Calculated properties

| formula | case | theory | shortest adsorbate–surface N–Zn distance [angstrom] | d_min(H···O) for N-H···O hydrogen bonds donated by the adsorbate [angstrom] | largest change in d(N–H) from the free to the adsorbed molecule [angstrom] | largest change in d(C–N) from the free to the adsorbed molecule [angstrom] |
|---|---|---|---|---|---|---|
| HNMe2 adsorbed on bare wurtzite ZnO(10-10) | undissociated, 0.75 molecules/nm² | r²SCAN+rVV10 | 2.04 | 1.84 | 0.021 | 0.018 |